Simulation summary

* RuO2 [P42/mnm], Ar migration by the interstitial mechanism, in the fastest direction, along [001], under 1 bar of Ar, as if the solution stayed dilute and no compound formed: RPBE + harmonic transition-state theory on rescaled r²SCAN geometries and vibrations (remark: not checked against measurements; run without spin, though r2SCAN would give the crystal moments; the small cell strains the interstitial, raising its energy; reaching this path from the most stable site may cost more) log10 of the permeability in atoms/(m s) (100 °C) -114.0, log10 of the permeability in atoms/(m s) (400 °C) -56.8, log10 of the permeability in atoms/(m s) (800 °C) -30.3
* Al1 Rh1 [Pm-3m], migration of the Br interstitial, in 1 bar HBr + 1 bar H2, dilute limit assumed, compound phases excluded: RPBE + harmonic transition-state theory on rescaled r²SCAN geometries and vibrations (remark: not checked against measurements; the small cell strains the interstitial, raising its energy; the small cell strains the saddle, raising its energy) log10 of the permeability in atoms/(m s) (100 °C) -117.5, log10 of the permeability in atoms/(m s) (400 °C) -57.6, log10 of the permeability in atoms/(m s) (800 °C) -29.7